Calculated properties

GGA-PBEsol gives the band of the rock of CH3 bonded to Si (mixed with the antisymmetric Si-C stretch of CH3 bonded to Si; motion of the slab's own bonds; the 3rd highest in wavenumber of 3 such; 2 modes per cell) at the reacting site before the step O-SiMe3* + SiH2(NEt2)2 → O-SiH2(NEt2)* + SiMe3(NEt2) (earlier: SiMe3(NMe2) binds at O-H and loses NMe2 as HNMe2) on α-cristobalite SiO2(101) with 4.9 single silanols per nm² (1.6 nm² cell) (remark: such values missed their lab check in r2SCAN+rVV10; less sure, as it couples to atoms that were held) an intensity-weighted centroid of the harmonic frequencies of 641 cm-1.